Calculated properties

Crystal, Symmetry, System, Method, N(E) within ~0.4 eV of E_F [states/eV per atom]
Ca3Zn2Ga intermetallic, "P-3m1, No. 164", +0.5% biaxial strain in the (10-10) plane, WC, 0.568